[DFT (r2SCAN)] Ta2AlC [P63/mmc], added Ti atom, having taken the site of one Al, which it pushed off: magnetic moment of Ti = 0 μB, relaxation volume = 15.4 Å³, shortest Ti-Al distance = 2.79 Å, shortest Ti-Ta distance = 2.90 Å